Simulation summary

Within DFT (LDA), HgZnCd₄Te₆ (Pm) (remark: doubtful: the gap is so narrow that the bands may be inverted) is found to have a hole effective mass (harmonic mean over directions) of 0.060 m0.
Within PBE+D3, Pb₂Cs₂ICl₃Br₂ (Fmmm) is found to have a hole effective mass (harmonic mean over directions) of 0.163 m0 and a Γ-point frequency of the computational cell's topmost phonon branch of 229.6 cm-1.
AlIn₃B₂N₆ (P31m) was studied in TPSS, where its hole effective mass (harmonic mean over directions) equals 0.305 m0.
Within DFT (PBE), ordered CdS₀.₇₅Te₀.₂₅ (Pmm2) (remark: doubtful) is found to have a hole effective mass (harmonic mean over directions) of 0.516 m0.
zinc-blende AlP (F-43m) was studied in PW91, where its hole effective mass (harmonic mean over directions) equals 0.341 m0 and its Γ-point frequency of the computational cell's topmost phonon branch equals 428.1 cm-1.
A 2D sheet of 2H-WSSe (thickness of 2 layers) was studied in PBE+D3(BJ), where its hole effective mass (harmonic mean over directions) equals 1.063 m0.
A 2D sheet of ordered WS₁.₅Se₀.₅ (Pm) (1-layer) was studied in rev-vdW-DF2, where its hole effective mass (harmonic mean over directions) equals 0.438 m0.
A 2D sheet of tungsten disulfide (WS₂) (P6₃/mmc) (1-layer) was studied in optB88-vdW (remark: doubtful), where its hole effective mass (harmonic mean over directions) equals 0.424 m0.
Within r²SCAN+rVV10, a sheet of MoO3-II (P21/m) (2 layers) is found to have a hole effective mass (harmonic mean over directions) of 1.156 m0.
InAlO3 (C2/m) was studied in DFT (PBE) (remark: doubtful), where its hole effective mass (harmonic mean over directions) equals 6.153 m0.
Within PBE+D3(BJ), a 2D sheet of GaAgBr₄ (C2/m) (thickness of 2 layers) is found to have a hole effective mass (harmonic mean over directions) of 0.952 m0.
A 2D sheet of ScGe₂SbSe₅ (P3m1) (1-layer) was studied in DFT (LDA), where its hole effective mass (harmonic mean over directions) equals 0.261 m0.
A sheet of In3AlGa2Se6 was studied in PBE+rVV10L, where its hole effective mass (harmonic mean over directions) equals 2.732 m0.
Within PBE+D3(BJ), SnSSe (P2/m) (remark: doubtful) is found to have a hole effective mass (harmonic mean over directions) of 1.257 m0.
yttrium zirconate (Y₂Zr₂O₇) (Fd3̄m) was studied in DFT (PBE) (remark: doubtful), where its hole effective mass (harmonic mean over directions) equals 1.257 m0.
Within r²SCAN+rVV10, HfZrN2I2 (R3m) is found to have a hole effective mass (harmonic mean over directions) of 0.627 m0.
HfZrTiNi3Sn3 (Cm) was studied in DFT (PBEsol), where its hole effective mass (harmonic mean over directions) equals 0.711 m0.
A 2D sheet of boron nitride (BN) (P6̄m2) (thickness of 2 layers) was studied in rev-vdW-DF2, where its hole effective mass (harmonic mean over directions) equals 1.323 m0.
Al₁₀CuLiO₁₆ (P2/m) was studied in DFT (PBEsol) (remark: doubtful), where its hole effective mass (harmonic mean over directions) equals 3.233 m0.
Within DFT (PBEsol), CdMgCa₂F₈ (Pmm2) (remark: doubtful) is found to have a hole effective mass (harmonic mean over directions) of 3.295 m0.
A sheet of BiSbS3 (P21/m) (2 layers) was studied in DFT (LDA) (remark: doubtful), where its hole effective mass (harmonic mean over directions) equals 1.346 m0.
CaTe₂ (Pa3̄) was studied in DFT (r2SCAN), where its hole effective mass (harmonic mean over directions) equals 0.964 m0.
CsKCd2Cl6 (Fm-3m) was studied in revPBE+D3(BJ) (remark: doubtful), where its hole effective mass (harmonic mean over directions) equals 0.643 m0.
Within DFT (PBE), AlBiScLaO₆ (R3) (remark: doubtful) is found to have a hole effective mass (harmonic mean over directions) of 2.721 m0.